thallium indium disulfide-II (R-3m, No. 166) was studied in r2SCAN+rVV10, where its compression modulus equals 58 GPa.
Within r2SCAN+D4, BiSb₂As (R3m, No. 160) is found to have a net magnetic moment μ of 0.0 μB/atom.